First-principles data

Ge2SiN4 [Pm], +3.6% shear strain between [001] and [010] | AM05 | electron effective mass: 0.34 m_e
ordered W0.75Mo0.25Se1.5Te0.5 [Pmm2, No. 25], under +3.6% shear between [010] and [001] | optB88-vdW | electron effective mass: 0.69 m_e